{"compound": "trigonal MoSeTe", "space_group": "#156", "method": "DFT-LDA", "calculated band gap [eV]": 0.00}
{"compound": "TiPt3Li2", "space_group": "Cmmm", "system": "on the lattice of TiPt3Au2", "method": "BEEF-vdW", "calculated band gap [eV]": 0.00}
{"compound": "monoclinic CdPb2SnTe4", "space_group": "#12", "system": "on the lattice of Pb2SnZnTe4", "method": "DFT (PBEsol)", "calculated band gap [eV]": 0.00}
{"compound": "RuNiAu5Al", "space_group": "Pmm2", "system": "on the lattice of RuNiCu5Al", "method": "DFT-LDA", "calculated band gap [eV]": 0.00}